Computed values

1. Ga2Mg3O6 in R3m, No. 160, -1.6% biaxial strain in the (0001) plane: DFT-PBEsol ε_s 10.7
2. NbRb3SeTe3 in R3m, No. 160, +2.4% biaxial strain in the (0001) plane: DFT-PBEsol (remark: doubtful) ε_s 9.5
3. Be2HgSe4Zn in Cm, No. 8: DFT-r2SCAN ε_s 11.3
4. MgSSe5Sr5 in Cm, No. 8: DFT-r2SCAN ε_s 18.2